DFT results

Crystal	Symmetry	System	Method	Conduction band minimum below the vacuum level [eV]
HfTiSnS6	Cm	isolated sheet, 1-layer slab	HISS	5.49